DFT results

PET-OMAD-S (machine-learned potential) gives orthorhombic PbSi$_{7}$ (Cmm2, no. 35) a bulk elastic modulus of 70 GPa.
PET-OMat-S (machine-learned potential) predicts that orthorhombic Co$_{2}$Fe$_{2}$Ni$_{3}$Pt (Fmmm, no. 69) has a bulk elastic modulus of 187 GPa.